Calculated properties

At the AM05 level, Mg5Ti3 (space group I4/mmm) shows a N(E) within ~0.2 eV of EF of 1.278 states/eV per atom. According to LAK, Ru2PtNi (space group No. 65) ((100) in-plane biaxial strain of +0.8%) has a N(E) within ~0.2 eV of EF of 1.470 states/eV per atom, an average Fermi velocity of 3.625 10⁵ m/s, a strain energy Es of 1.940 meV per atom and an average in-plane stress (σxx + σyy)/2 (tensile > 0) of 2.839 GPa. At the GAM level, Nb2AuC (space group R-3m) shows a N(E) within ~0.2 eV of EF of 0.463 states/eV per atom and an average Fermi velocity of 4.765 10⁵ m/s. At the WC level, Hf3VC4 (space group No. 221) shows a N(E) within ~0.2 eV of EF of 0.335 states/eV per atom. According to SCAN, SrLaIr2P2 (space group P-3m1) has a N(E) within ~0.2 eV of EF of 0.736 states/eV per atom. At the PBEsol level, Ti4CN3 (space group No. 164) shows a N(E) within ~0.2 eV of EF of 0.341 states/eV per atom, a Hill shear modulus of 161.5 GPa, a polycrystalline Young's modulus (Hill) of 407.1 GPa, a C11 of 553.9 GPa, a C12 of 164.2 GPa and a C13 of 120.1 GPa. At the WC level, A15 V3Ga (space group Pm-3n) (on the lattice of V3Al) shows a N(E) within ~0.2 eV of EF of 1.850 states/eV per atom. At the r2SCAN+rVV10 level, Nb5Ru (space group No. 123) ([100] axis strained uniaxially by +0.8%) shows a N(E) within ~0.2 eV of EF of 0.762 states/eV per atom. According to vdW-DF2, Ga4NP2Sb (space group P3m1) (-1% uniaxial strain along [1-100]) has a N(E) within ~0.2 eV of EF of 0.119 states/eV per atom. At the MN15-L level, BaAlZn2 (space group Fm-3m) (remark: doubtful) shows a N(E) within ~0.2 eV of EF of 0.355 states/eV per atom. At the LDA level, BaCrF6 (space group No. 166) (4 GPa) shows a N(E) within ~0.2 eV of EF of 0.860 states/eV per atom, a DOS spin polarization near EF of 100 % and a largest on-site spin moment of 1.767 μ_B. According to r²SCAN, tetragonal TmAgTe2 has a N(E) within ~0.2 eV of EF of 0.713 states/eV per atom, a DOS spin polarization near EF of -59.67 % and a largest on-site spin moment of 1.629 μ_B. At the HSEsol+SOC level, SrPt3Si2 (space group No. 191) (lattice parameters set to SrPt3Ga2 values) shows a N(E) within ~0.2 eV of EF of 0.371 states/eV per atom. According to HSE06, PtAu4 (space group No. 87) ((100) plane strained biaxially by +1.5%, remaining dimensions unchanged) has a N(E) within ~0.2 eV of EF of 0.269 states/eV per atom, a strain energy Es of 8.092 meV per atom and an average in-plane stress (σxx + σyy)/2 (tensile > 0) of 4.795 GPa. According to HSE06, BaLaSc2O6 (space group No. 225) has a N(E) within ~0.2 eV of EF of 0.549 states/eV per atom, a Hill shear modulus of 71.75 GPa, a polycrystalline Young's modulus (Hill) of 185.5 GPa, a C11 of 270.6 GPa, a C12 of 88.34 GPa and a C44 of 61.11 GPa. At the TPSS level, Tl2AsBi (space group No. 122) shows a N(E) within ~0.2 eV of EF of 0.166 states/eV per atom. According to PBEsol, ZrCoGe (space group No. 129) has a N(E) within ~0.2 eV of EF of 0.863 states/eV per atom, a Hill shear modulus of 90.58 GPa, a polycrystalline Young's modulus (Hill) of 229.9 GPa, a C11 of 252.4 GPa, a C12 of 134.1 GPa and a C13 of 105.6 GPa. At the LDA level, Sn4PbGeSi2 (space group No. 8) ((001) in-plane biaxial strain of +3%) shows a N(E) within ~0.2 eV of EF of 0.105 states/eV per atom, a strain energy Es of 14.65 meV per atom and an average in-plane stress (σxx + σyy)/2 (tensile > 0) of 2.658 GPa. At the LDA level, TaPd4 (space group I4/m) shows a N(E) within ~0.2 eV of EF of 0.825 states/eV per atom. According to rMS-RPBEl, La3Zn2Ga (space group No. 123) ((100) in-plane biaxial strain of +0.75%) has a N(E) within ~0.2 eV of EF of 1.071 states/eV per atom. According to LDA (VWN), YNi2Al3 (space group No. 191) (lattice parameters set to YPd2Al3 values) has a N(E) within ~0.2 eV of EF of 0.547 states/eV per atom and a largest on-site spin moment of 0.000 μ_B. At the HSE06 level, Ba2Li3Al (space group Cm) (on the lattice of Ba2Zn3Al) (remark: doubtful: the average over energy may be far from the value at the Fermi level itself, and can even change the other way) shows a N(E) within ~0.2 eV of EF of 0.414 states/eV per atom. At the r²SCAN level, dimanganese boride (space group No. 140) ((100) in-plane biaxial strain of +1%) shows a N(E) within ~0.2 eV of EF of 0.809 states/eV per atom, a strain energy Es of 3.269 meV per atom and an average in-plane stress (σxx + σyy)/2 (tensile > 0) of 5.936 GPa. At the r²SCAN level, HfZrGeN (space group No. 187) shows a N(E) within ~0.2 eV of EF of 0.360 states/eV per atom.